Simulation summary

1. a-SiO2 (normal density, bond-switching model), one He atom, at the TS, bottleneck of one cell, ring = 9 Si + 9 O, d(bottleneck center–nearest atom) = 2.1 Å in the unperturbed host, guest–host d_min = 2.32 Å for He···O: r²SCAN+rVV10 (remark: the glass is a bond-switching model) harmonic wavenumber of the guest with the glass held still (highest mode) 470 cm-1, harmonic wavenumber of the guest with the glass held still (2nd highest mode) 170 cm-1